Computed values

Within LAK on r2SCAN geometries, a Ga atom (bonded to 4 O; 3.71 Å from the defect) at an O vacancy (charge +2; the missing O was bonded to 3 Ga; nearest metals Ga at 2.0 Å, Ga at 2.5 Å, Ga at 3.1 Å, Ga at 3.5 Å and Ga at 3.5 Å) in amorphous GaZnO_x (Ga/Zn = 2/1) (remark: such values missed their lab check; a learned potential made the glass; the sign means little, as η is near 1) is found to have a ⁷¹Ga quadrupolar coupling constant C_Q of 10.5 MHz.